| crystal | space group | case | functional | remark | result |
|---|---|---|---|---|---|
| Co₃Si₂ | P3̄m1 | - | HSE06 hybrid DFT | doubtful: it includes the strain energy of another functional's geometry | formation energy -0.16 eV per atom |
| L12 MnPt3 | Pm-3m | (311) surface, 4.7 Å film | PBEsol+DMFT | - | largest lasting moment of a d shell in the paramagnet 4.092 μB; largest instantaneous moment of a d shell 4.178 μB |
| Y₂Rh₂Zn | C2/c | - | PET-OMat-S (machine-learned potential) | - | bulk modulus 94 GPa |
| AuSn(100) surface | Pnma | 4.3 Å thin film | HISS | - | work function 4.49 eV |
| Y₂Cu₃Si | Fmmm | neutral vacant Y site (next to 8 Cu and 4 Si), relative to the pure elements, supercell of 36 atoms | DFT (PBEsol) | - | formation energy 3.92 eV |
| Ti4Rh4As3P | P-43m | - | TPSS | - | volume 16.5 Å³ per atom |
| RbKAuAs | Ama2 | Zn at the Au position, on 1 of 8 sublattice sites | DFT (PBEsol) | doubtful | substitution energy 0.95 eV |
| TaPd3 | Pmmn | (100) surface, 9.1 Å film | HSE06 hybrid DFT | doubtful: it includes the strain energy of another functional's geometry | surface energy 1.89 J/m² |
| FeSeS(010) surface | P2₁/c | 13.8 Å thin film | HISS | - | electron affinity 3.73 eV |
| SrZnGa | P6₃/mmc | Ni at the Zn position, on 1 of 8 sublattice sites | DFT (PBEsol) | - | substitution energy 0.33 eV |
| LaFeAl₄(001) surface | Pmma | 6.9 Å thin film | optPBE-vdW | doubtful: it includes the strain energy of another functional's geometry | surface energy 1.21 J/m² |
| titanium(II) sulfide | P6₃/mmc | Zr at the Ti position, on 1 of 18 sublattice sites | MS-PBEl | doubtful: it includes the strain energy of another functional's geometry | substitution energy -0.09 eV |
| HfMn₂O₃ | P6̄2c | - | SOGGA11 | - | volume 11.4 Å³ per atom |
| Ru₅Rh(101̄0) surface | R32 | 4.0 Å thin film | HISS | - | density of states within about 0.2 eV of the Fermi level 0.693 states/eV per atom |
| niggliite (PtSn) | - | Fe at the Pt position, on 1 of 16 sublattice sites | DFT (PBEsol) | - | density of states within about 0.4 eV of the Fermi level 0.398 states/eV per atom; spin polarisation near the Fermi level -12.74 %; largest spin moment on one atom 1.813 μB |
| AlB2-type VB2 | P6/mmm | N substituting for B, 1 in 16 | r2SCAN meta-GGA | - | lattice constant a 2.963 Å; lattice constant c 3.085 Å; mean distance from the doped site to its 3 nearest neighbours 1.636 Å; change in volume per atom 0.838 % |